Q: What does rev-vdW-DF2 give for AlH(CH3)2 adsorbed on Al-terminated RuAl(100) precovered with 1.9 dmbd per nm² (1.61 nm² cell, dmbd: 2,3-dimethylbutadiene) (remark: this method missed its lab check on clean surfaces)?
A: The ΔE_ads (negative for stable adsorption) is -1.77 eV.

Q: What does PBEsol on HSE06 geometries give for In-site Os (Os_In) in cubic In2O3 (charge +1, spin 1, on the In site with 6 O at a mean 2.18 Å, about Ci symmetry, nucleus: O with 1 Os at 2.05 Å and 3 In at 2.19 to 2.26 Å, 2.05 Å from the atom with the most spin, mean of 2 alike)?
A: The isotropic hyperfine interaction with the oxygen-17 nucleus is 2.75 MHz, the anisotropic ¹⁷O hyperfine coupling constant b (A∥ = a + 2b) is -2.60 MHz, the ¹⁷O quadrupole coupling constant is -3.03 MHz and the atomic spin population (Voronoi partitioning) is 0.052 electrons.

Task: estimate the HSE result for interstitial H near the pseudomorphic Al0.5Ga0.5N/GaN(0001) interface (2.6 Å into the Al0.5Ga0.5N from interface 2, the N face, (000-1), of GaN against Al0.5Ga0.5N, bonded to 1 Ga + 1 N at charge +1, bonded to 1 Al + 2 Ga at charge -1) (remark: one site in one model; this method missed its lab check; includes rebonding).
Answer: mass-weighted distortion ΔQ (+1/-1) 7.5 amu^½ Å

Task: estimate the LAK on r2SCAN geometries result for an H atom (neighbours Ga at 1.66 Å (which has 4 O), In at 2.10 Å (6 O); nearest O at 2.53 and 2.60 Å) at an O vacancy holding one H (charge 0; as H on metal; the missing O was bonded to 2 In and 2 Ga; nearest metals Ga at 1.7 Å, Ga at 2.3 Å, In at 2.4 Å, In at 2.6 Å and Ga at 3.6 Å) in amorphous In-Ga oxide (In:Ga = 1:2) (remark: a learned potential made the glass; it may ionize in a larger cell; this form is never the stable one in HSE06).
Answer: local s spin magnetization inside the PAW sphere 0.002 electrons

Task: estimate the r²SCAN result for an O atom (bonded to 1 In and 2 Ga; to 2 In and 1 Ga without the defect; 2.36 Å from the defect) at an O vacancy (charge +2; the missing O was bonded to 2 In and 1 Ga; nearest metals In at 2.3 Å, Ga at 2.3 Å, In at 2.4 Å, Ga at 3.2 Å and In at 3.4 Å) in amorphous oxide of In and Ga in the atomic ratio 3:1 (remark: not checked against measurements; a learned potential made the glass; includes a lasting rearrangement of the glass; without the cell's charged background, about 0.2 eV higher per unit of positive charge; with the core hole its sign may differ).
Answer: initial-state chemical shift of the O 1s binding energy from its mean in the defect-free film -0.20 eV and change in the atom's initial-state O 1s binding energy on introducing the defect 0.37 eV

Task: estimate the LC-ωPBE result for a Ge dangling bond (backed by two Si and one Ge) near the interface of SiO2 on relaxed Si0.5Ge0.5(001) (0.5 Å into the Si0.5Ge0.5 from interface 2, total charge 0, reaction: Ge• + HF → Ge-F + H) (remark: one path at one site in one model; the released atom ends up bonded, not free; not checked against measurements).
Answer: initial-state energy, EIS, with the lone neutral dangling bond and HF in the gas phase as the energy zero 0.02 eV, relative energy of the transition state (zero: separated neutral dangling bond and HF gas molecule) 1.32 eV and relative energy of the final state (zero: separated neutral dangling bond and HF gas molecule) -0.01 eV

Q: What does r2SCAN on r2SCAN+rVV10 geometries give for a surface Ge atom (bonded to 3 Ge, and to N of the adsorbate; 0.5 Å below the adsorbate-free surface's top heavy atom; one of 2 alike) beside intact adsorbed ZrCp(NMe2)3 on bare Ge(100), with buckled dimers (p(2×2)) (coverage 0.78 per nm²)?
A: The ground-state q_Bader(Ge) is 0.27 e, the Bader charge on core-ionised Ge, counting the hole's positive charge is 0.06 e and the full span of initial-state Ge 3d5/2 XPS shifts within the set of like atoms (highest − lowest) is 0.10 eV.

Task: estimate the transition-state theory on r2SCAN+rVV10 with RPBE's prefactor result for a single Fe adatom at a close-packed step of fcc Co(100) (remark: this method missed its lab check on barriers).
Answer: single-path rate of adatom descent at the step via the hopping mechanism at 25 °C 0.0027 s⁻¹, single-path rate of adatom descent at the step via the hopping mechanism at 100 °C 2.9 s⁻¹, single-path rate of adatom descent at the step via the hopping mechanism at 250 °C 8500 s⁻¹ and single-path rate of adatom descent at the step via the hopping mechanism at 400 °C 710000 s⁻¹